DFT results

WC run on Cu6PdRh (P4/mmm, #123) (remark: doubtful) finished: electronic density of states near the Fermi level (within about 0.2 eV) = 0.704 states/eV per atom
LDA run on ZnCuMgAu (F-43m, #216), in the unit cell of AuAgCuZn finished: electronic density of states near the Fermi level (within about 0.2 eV) = 0.261 states/eV per atom, average vF = 12.63 10⁵ m/s
AM05 run on ReTa4 (R-3m, #166) finished: electronic density of states near the Fermi level (within about 0.2 eV) = 0.856 states/eV per atom
HSE06 run on Ti2Ru6B (Fm-3m) finished: electronic density of states near the Fermi level (within about 0.2 eV) = 0.837 states/eV per atom, shear modulus (VRH average) = 109.9 GPa, aggregate Young's modulus Y (VRH) = 291.8 GPa, elastic stiffness coefficient c11 = 382.7 GPa, elastic stiffness coefficient c12 = 232.8 GPa, elastic stiffness coefficient c44 = 142.0 GPa
LDA run on TaRu3Si2 (P4/mmm) finished: electronic density of states near the Fermi level (within about 0.2 eV) = 0.562 states/eV per atom
PBEsol+SOC run on Al3CuY2 (P3m1, #156) finished: electronic density of states near the Fermi level (within about 0.2 eV) = 0.474 states/eV per atom
HISS run on YTa2Si2C (P4/mmm), on the lattice of YMo2Si2C finished: electronic density of states near the Fermi level (within about 0.2 eV) = 0.323 states/eV per atom
LDA run on Mn2As (P4/nmm), +2% uniaxial strain along [100] finished: electronic density of states near the Fermi level (within about 0.2 eV) = 0.995 states/eV per atom, near-EF spin polarization = -33.54 %, largest local magnetic moment (spin contribution) = 3.199 μB [experiment: unstrained Mn2As (Cu2Sb (C38) type, P4/nmm): ordered moment = 3.5 μB (for Mn, 298 K, B site, neutron diffraction)]